compound; space group; case; functional; remark; surface energy [J/m2]; measured
ZrRhPdAl; I-4m2; (100) surface, 4.1 Å film; PET-OMat-S (machine-learned potential); -; 1.44; -
BaAgBiSe3 (barium silver bismuth selenide); P21/m; (010) surface plane, 4.3 Å thick layer; HSE06 hybrid DFT; -; 0.35; -
bct tin (001) surface; I4/mmm; 21.9 Å thick layer; SevenNet-l3i5 (machine-learned potential); -; 0.21; Sn (I41/amd): mean surface energy = 0.685 J/m² (solid-vapour, at the melting point)
Ti-Mn-Rh compound Ti5MnRh4; P4/mmm; (101) surface plane, 5.8 Å thick layer; HSE06 hybrid DFT; doubtful: it includes the strain energy of another functional's geometry; 2.67; -
Sc-Pd compound ScPd; Cmcm; (001) surface plane, 8.9 Å thick layer; MS-PBEl; doubtful: it includes the strain energy of another functional's geometry; 1.49; -
InGaP2 (indium gallium phosphide); Cm; (010) surface plane, 10.0 Å thick layer; DFT (PBEsol); -; 0.75; -
AuSbS2 (001) surface; P-1; 11.9 Å thick layer; PET-MAD-S 1.6 (machine-learned potential); -; 0.20; -
ZrTiN (zirconium titanium nitride); Pmn21; (100) surface plane, 4.7 Å thick layer; DFT (PBEsol); -; 2.49; -
BaZnTiSe4; P4/nbm; (100) surface, 8.1 Å film; r2SCAN meta-GGA; -; 0.22; -
HfTaB4 (hafnium tantalum boride); P6/mmm; (11-20) surface plane, 9.3 Å thick layer; r2SCAN meta-GGA; -; 2.78; -
Ti-Cu compound TiCu2; P63/mmc; (10-10) surface plane, 4.2 Å thick layer; DFT (PBEsol); -; 1.88; -
La-Sc-Al compound LaSc2Al2; P4/mbm; (100) surface plane, 8.5 Å thick layer; HISS+SOC; doubtful: it includes the strain energy of another functional's geometry; 1.43; -
AgNiS2 (silver nickel sulfide); P63/mmc; (11-20) surface plane, 8.3 Å thick layer; HSE06 hybrid DFT; doubtful: it includes the strain energy of another functional's geometry; 0.31; -
Li3Ba2NbN4 (lithium barium niobium nitride); C2/c; (001) surface plane, 19.1 Å thick layer; DFT (PBEsol); -; 0.91; -
Nb-Pt-Al compound NbPt3Al2; P4/mmm; (101) surface plane, 13.7 Å thick layer; SevenNet-l3i5 (machine-learned potential); -; 1.66; -
Mn-Fe-Co compound Mn2Fe3Co2; C2/m; (110) surface plane, 3.8 Å thick layer; MACE-MPA-0 (machine-learned potential); -; 2.38; -